crystal	space group	system	method	remark	Debye temperature from elastic constants [K]
monoclinic Ag2Cu2Pt3	C2/m, no. 12	-	r²SCAN	-	241.4
BaHSeI	P63mc	-	r²SCAN	-	119.6
cubic Cr2FeGa	F-43m, no. 216	-	GGA-PBEsol	doubtful	485.4
orthorhombic In5La4Se13	Pbam, no. 55	keeping the La4In5S13 lattice	r²SCAN	-	233.3
monoclinic Ge5Si2Sn7	Cm, no. 8	-	PET-MAD-S 1.6 (machine-learned potential)	-	251.4
Heusler Ag2InPr	-	-	GGA-PBEsol	not the ground state	195.5
tetragonal AgPdSr2	P4/mmm, no. 123	-	MACE-MPA-0 (machine-learned potential)	-	176.3
kesterite copper zinc silicon sulfide	-	keeping the Cu2ZnGeS4 lattice	GGA-PBEsol	-	390.5
Sr4Pt3P	Pmm2	-	HSE	-	201.3
orthorhombic B4Cr2GaV	Pmmm, no. 47	-	r²SCAN	-	798.2
Y3ScS4	Pm-3m	-	SevenNet-l3i5 (machine-learned potential)	-	320.4
V3In	P4/mmm	on the lattice of Nb3In	GGA-PBEsol	-	288.9